First-principles data

| formula | symmetry | case | theory | lowest optical phonon frequency at Γ (imaginary shown as negative) [1/cm] |
|---|---|---|---|---|
| rhombohedral ordered In0.25Al0.75As0.5Sb0.5 | #160 | -1.5% biaxial strain in the (0001) plane | PET-OMAD-S (machine-learned potential) | 38.04 |